Q: What does r2SCAN give for the (1 0 0) surface plane of ZnInGeAs$_{3}$ [No. 8] (remark: on the InAs side of (100), next to As and In)?
A: The barrier to splitting gaseous H2 in r2SCAN is 0.86 eV, the energy of H2's fragments side by side in r2SCAN is 0.18 eV and the transition-state energy for splitting H2 in r2SCAN is 0.86 eV.

Task: estimate the r2SCAN result for K$_{2}$BiNbO$_{6}$ [No. 26].
Answer: shear modulus 73 GPa and Young's modulus 180 GPa

Task: estimate the r2SCAN result for Si19C21 [C2].
Answer: density 3.23 g/cm³ and cohesive energy 6.42 eV/atom

Q: What does r²SCAN+rVV10 give for the (10-11) surface plane of Rb$_{2}$Na [No. 194]?
A: The work function is 2.18 eV.